Computed values

According to DFT (r2SCAN), sodium pentafluorotellurate(IV) (space group #8) has a mean energy of the longitudinal polar phonons of 42 meV.
According to DFT (r2SCAN), powellite (calcium molybdate) has a mean energy of the longitudinal polar phonons of 60 meV.